When the point defect Zn$_\text{Ga}$ in InGaZnO$_4$ (IGZO) in P2/m, #10 (Ga and Zn ordered in rows, charge 0, spin 1/2, about Cs symmetry, nucleus: Zn with 4 O at 1.94 to 1.98 Å, part of the defect, 2.52 Å from the atom with the most spin) is calculated with HSE06 (remark: the isotropic part lacks core polarization), the ⁶⁷Zn Fermi contact parameter a is -20.3 MHz and the axial component (A∥ − A$_{iso}$)/2 of the ⁶⁷Zn hyperfine tensor is 2.24 MHz.